We ran transition-state theory on r2SCAN+rVV10 on an Ir self-adatom on Ir(111) with 25 at.% Mo in the outermost layer (remark: not checked against measurements; the added element's arrangement is assumed) and found that its jump rate per path along the easiest diffusion direction at 25 °C is 0.046 s⁻¹, its jump rate per path along the easiest diffusion direction at 100 °C is 27 s⁻¹, its jump rate per path along the easiest diffusion direction at 250 °C is 38000 s⁻¹ and its jump rate per path along the easiest diffusion direction at 400 °C is 2.1e+06 s⁻¹. We ran transition-state theory on RPBE with r2SCAN+rVV10's prefactor on a single Nb adatom on a (1×1) Nb monolayer on Ta(110) (remark: not checked against measurements; functionals disagree on its spin; the added element's arrangement is assumed) and found that its jump rate per path along the easiest diffusion direction at 25 °C is 4.1e+07 s⁻¹, its jump rate per path along the easiest diffusion direction at 100 °C is 3.6e+08 s⁻¹, its jump rate per path along the easiest diffusion direction at 250 °C is 4.2e+09 s⁻¹ and its jump rate per path along the easiest diffusion direction at 400 °C is 1.7e+10 s⁻¹. We ran transition-state theory on r2SCAN+rVV10 on a single W adatom on one pseudomorphic layer of Au grown on Ru(0001) (remark: not checked against measurements; the adatom is metastable, as it's lower once it enters or rearranges the surface; functionals disagree on its spin; the added element's arrangement is assumed; only a scale, as the barrier is under 3 kT) and found that its jump rate per path along the easiest diffusion direction at 250 °C is 1.3e+11 s⁻¹ and its jump rate per path along the easiest diffusion direction at 400 °C is 2.5e+11 s⁻¹. We ran transition-state theory on r2SCAN+rVV10 with PBEsol's prefactor on a single Cu adatom on one layer of pseudomorphic Ni on Cu(100) (remark: not checked against measurements; the added element's arrangement is assumed) and found that its jump rate per path along the easiest diffusion direction at 25 °C is 16 s⁻¹, its jump rate per path along the easiest diffusion direction at 100 °C is 3200 s⁻¹, its jump rate per path along the easiest diffusion direction at 250 °C is 1.3e+06 s⁻¹ and its jump rate per path along the easiest diffusion direction at 400 °C is 3.6e+07 s⁻¹. When an isolated W adatom on Mo(110) whose top layer contains Sn at a fraction of 1/4 is calculated with transition-state theory on r2SCAN+rVV10 (remark: not checked against measurements; the added element's arrangement is assumed), the jump rate per path along the easiest diffusion direction at 25 °C is 2.2e-23 s⁻¹, the jump rate per path along the easiest diffusion direction at 100 °C is 2.4e-16 s⁻¹, the jump rate per path along the easiest diffusion direction at 250 °C is 2.5e-08 s⁻¹ and the jump rate per path along the easiest diffusion direction at 400 °C is 0.00069 s⁻¹. When a hydrogen adatom on rhodium (111) is calculated with transition-state theory on r2SCAN+rVV10 with PBEsol's prefactor (remark: this method missed its lab check on barriers; the slab's magnetism may be an artefact), the jump rate per path along the easiest diffusion direction at 25 °C is 1.7e+11 s⁻¹ and the jump rate per path along the easiest diffusion direction at 100 °C is 4.1e+11 s⁻¹. When an oxygen adatom on cobalt (0001) is calculated with transition-state theory on r2SCAN+rVV10 with RPBE's prefactor (remark: this method missed its lab check on barriers), the jump rate per path along the easiest diffusion direction at 25 °C is 5.5e+07 s⁻¹, the jump rate per path along the easiest diffusion direction at 100 °C is 5.9e+08 s⁻¹, the jump rate per path along the easiest diffusion direction at 250 °C is 9e+09 s⁻¹ and the jump rate per path along the easiest diffusion direction at 400 °C is 4.1e+10 s⁻¹. When a single Al adatom on W(110) is calculated with transition-state theory on RPBE with r2SCAN+rVV10's prefactor (remark: the same calculation in r2SCAN+rVV10 missed its lab check on barriers), the jump rate per path along the easiest diffusion direction at 25 °C is 6900 s⁻¹, the jump rate per path along the easiest diffusion direction at 100 °C is 410000 s⁻¹, the jump rate per path along the easiest diffusion direction at 250 °C is 4.4e+07 s⁻¹ and the jump rate per path along the easiest diffusion direction at 400 °C is 5.8e+08 s⁻¹.